r2SCAN run on Cu at the (112̄1)[11̄00] symmetric tilt grain boundary of hcp Ru, solute swapped for a Ru atom 1.9 Å from the plane of the boundary, one per 0.84 nm² of boundary area (remark: this method missed its lab check) finished: segregation energy from a substitutional site in bulk Ru (negative if bound) = -0.32 eV